{"compound": "MgMn2SnO6", "space_group": "R3", "system": "neutral Sn-on-Mn antisite (site 1 of 2), 40-atom cell", "method": "TASK", "total spin moment ms of the cell [Bohr magnetons]": 29, "maximum spin magnetic moment on a single atom [Bohr magnetons]": 4.432}
{"compound": "MnPtSe2S2", "space_group": "P2/m", "method": "r2SCAN+rVV10", "remark": "not the ground state", "average distance between Se and its 3 nearest neighbours [Å]": 2.498, "average distance between S and its 3 nearest neighbours [Å]": 2.377}
{"compound": "(001) Rh4Ni surface", "space_group": "Immm", "system": "19.7 Å thin film", "method": "HSE06", "work function φ [eV]": 4.66}
{"compound": "Sr2Ca3Zn2", "space_group": "C2/m", "method": "PET-MAD-S 1.6 (machine-learned potential)", "lowest ω_opt(Γ) (< 0 if imaginary) [cm-1]": 56.99}